Simulation summary

Crystal; Space group; Theory; Volume [Å³/atom]
CF6OS2; No. 1; r2SCAN+D3; 15.4
Dy2Rh3Si; No. 166; PBE; 17.4